Calculated properties

Crystal  Method  Cu-P bond length within the adsorbate [Å]  Longest C-P bond length within the adsorbate [Å]
Cu(CH3C(O)CHC(CH2)O)(P(CH3)3) adsorbed on Cu(111)  rev-vdW-DF2  2.21  1.84